Simulation summary

With r2SCAN, we obtain for In at the Σ19 (331) symmetric tilt boundary about the [1-10] axis in fcc Cu (solute swapped for a Cu atom 0.9 Å from the plane of the boundary, one per 1.11 nm² of boundary area) (remark: this method missed its lab check) a solute binding energy relative to a substitutional site in bulk Cu, negative if bound of -0.14 eV.